Calculated properties

Calculations on H4MgRb2 [I4/mmm] (on the lattice of Cs2MgH4) with PBEsol yield a frequency of the lowest Γ-point optical mode (negative values denote imaginary frequencies) of 69.84 1/cm, an average ε∞ of 3.296, an orientationally averaged refractive index in the long-wavelength limit of 1.815 and a signed birefringence (nε − nω) of -0.063.
With PBEsol, we obtain for TlCu3S2 [P-3m1] (remark: doubtful: two programs disagree under PBEsol) a frequency of the lowest Γ-point optical mode (negative values denote imaginary frequencies) of 42.16 1/cm.
Calculations on Ge5Sn3 [Cm] (+2% biaxial strain in the (001) plane) with PBEsol yield a frequency of the lowest Γ-point optical mode (negative values denote imaginary frequencies) of 39.64 1/cm.
Calculations on AlInMgTe4 [I-4] with PET-OMat-S (machine-learned potential) yield a frequency of the lowest Γ-point optical mode (negative values denote imaginary frequencies) of 52.01 1/cm.
Calculations on HfPtS4 [P-3m1] (+1% biaxial strain in the (0001) plane) with LDA yield a frequency of the lowest Γ-point optical mode (negative values denote imaginary frequencies) of 32.33 1/cm.
Calculations on In8NP7 [P-4m2] with PBEsol yield a frequency of the lowest Γ-point optical mode (negative values denote imaginary frequencies) of 58.44 1/cm.
With PET-OMat-S (machine-learned potential), we obtain for Ni3Ge [P63/mmc] (+1.2% uniaxial strain along [1-100]) a frequency of the lowest Γ-point optical mode (negative values denote imaginary frequencies) of 35.27 1/cm.
With r2SCAN, we obtain for Ga4AlP2As3 [R3m] (-1.5% biaxial strain in the (0001) plane) a frequency of the lowest Γ-point optical mode (negative values denote imaginary frequencies) of 48.17 1/cm.
Calculations on Cu2GaS4Tl [I-4] with MACE-MPA-0 (machine-learned potential) yield a frequency of the lowest Γ-point optical mode (negative values denote imaginary frequencies) of 67.48 1/cm.
With PBEsol, we obtain for LiO6Sc2Ta [R3] (+2.25% biaxial strain in the (0001) plane) a frequency of the lowest Γ-point optical mode (negative values denote imaginary frequencies) of 151.7 1/cm.
With PET-OMat-S (machine-learned potential), we obtain for NbAs2 [P6422] a frequency of the lowest Γ-point optical mode (negative values denote imaginary frequencies) of 102.7 1/cm.
Calculations on Ba2Ge3Rh2Si3 [C2] with PET-OMAD-S (machine-learned potential) yield a frequency of the lowest Γ-point optical mode (negative values denote imaginary frequencies) of 80.41 1/cm.
With PET-MAD-S 1.6 (machine-learned potential), we obtain for AgCaCuSi2 [I-4m2] (at 3 GPa) a frequency of the lowest Γ-point optical mode (negative values denote imaginary frequencies) of 109.8 1/cm.
Calculations on NiWO4 [P2/c] (+3% biaxial strain in the (100) plane) with SevenNet-l3i5 (machine-learned potential) (remark: not the ground state) yield a frequency of the lowest Γ-point optical mode (negative values denote imaginary frequencies) of 89.54 1/cm.
With PBEsol, we obtain for Au3InSc4 [R-3m] (+1% biaxial strain in the (10-10) plane) a frequency of the lowest Γ-point optical mode (negative values denote imaginary frequencies) of 19.29 1/cm.
Calculations on CuSe2Y [R-3m] with LDA yield a frequency of the lowest Γ-point optical mode (negative values denote imaginary frequencies) of 57.46 1/cm.
Calculations on Al6Co3NiTi2 [I4mm] (at 6 GPa) with r2SCAN yield a frequency of the lowest Γ-point optical mode (negative values denote imaginary frequencies) of 164.3 1/cm.
With PBEsol, we obtain for Ta5Zr [Cmmm] (on the lattice of Ta5Nb) a frequency of the lowest Γ-point optical mode (negative values denote imaginary frequencies) of 65.33 1/cm.
With PBEsol, we obtain for AgAl7 [P-1] a frequency of the lowest Γ-point optical mode (negative values denote imaginary frequencies) of 85.22 1/cm, an electron-phonon coupling strength λ of 0.485 and an electron mean free path (EMFP) at 300 K of 12.08 nm.
With PET-OMAD-S (machine-learned potential), we obtain for CuGaIrRh [F-43m] a frequency of the lowest Γ-point optical mode (negative values denote imaginary frequencies) of 149.9 1/cm.
Calculations on GeHg3S4 [P1] with rVV10 yield a frequency of the lowest Γ-point optical mode (negative values denote imaginary frequencies) of 27.61 1/cm.
Calculations on GeSi6Sn3 [R3m] (+3.38% shear strain between [0001] and [11-20]) with PET-MAD-S 1.6+D3(BJ) (machine-learned potential) yield a frequency of the lowest Γ-point optical mode (negative values denote imaginary frequencies) of 39.63 1/cm.
With r2SCAN, we obtain for chalcopyrite BCuSe2 (-1.5% uniaxial strain along [110]) a frequency of the lowest Γ-point optical mode (negative values denote imaginary frequencies) of 78.64 1/cm, an average ε∞ of 8.880 and an orientationally averaged refractive index in the long-wavelength limit of 2.980.
With PBEsol, we obtain for BrClSr [R-3m] (+1% biaxial strain in the (11-20) plane, other dimensions held) a frequency of the lowest Γ-point optical mode (negative values denote imaginary frequencies) of 57.93 1/cm, an average ε∞ of 3.187 and an orientationally averaged refractive index in the long-wavelength limit of 1.785.